Calculated properties

Crystal & System & Method & Remark & Vertical level for charge -1 → 0 above the VBM of orthorhombic Hf0.5Zr0.5O2 [eV] & Energy gained by relaxing the defect in charge state 0 from the geometry of charge state -1 [eV] & ΔQ (0/-1) [amu^½ Å] \\
\hline
interstitial O near the interface of orthorhombic Hf0.5Zr0.5O2(100) on amorphous SiO2 & 5.6 Å into the orthorhombic Hf0.5Zr0.5O2 from interface 2, bonded to 2 Hf + 1 O at charge 0, bonded to 2 Hf + 1 Zr at charge -2 & HSE & one site in one model; a metastable level; this method missed its lab check; includes rebonding & 0.20 & 2.68 & 4.3 \\
interstitial hydrogen close to the interface of o-Hf0.5Zr0.5O2(100) with amorphous Al2O3 & 1.4 Å from interface 1 in a-Al2O3, bonded to 1 O for q = +1 and to 1 Hf + 1 Zr for q = -1 & HSE & one site in one model; a metastable level; the H stays a proton, with its electrons on the stack's own atoms; its depth differs with its charge; this method missed its lab check; includes rebonding & 0.61 & 2.74 & 9.3 \\